Crystal & System & Functional & Zero-point correction to the activation barrier (from the adsorbed state) [eV] & Zero-point correction to the transition-state energy (relative to the separated reactants) [eV] & Zero-point correction to the adsorption energy before reaction [eV] & Zero-point correction to the reaction energy (from the separated reactants to the product) [eV] \\
\hline
hydrogen-passivated silicon (110) surface outside the reaction site & reaction GeH3Cl(g) → GeH3* + Cl* (dissociative adsorption) at two bonded surface atoms (bare Si and bare Si), slab model with a 1.25 nm² lateral cell & r2SCAN+rVV10 & -0.01 & 0.02 & 0.03 & 0.04 \\